Calculated properties

## NaYSe2 in R-3m, -2.4% biaxial strain in the (0001) plane
DFT (PBEsol) results
relative change in the (0001) interplanar spacing: 1.882 %

## Pt2Ga3 in P-3m1
SCAN results
computed band gap E_g: 0.00 eV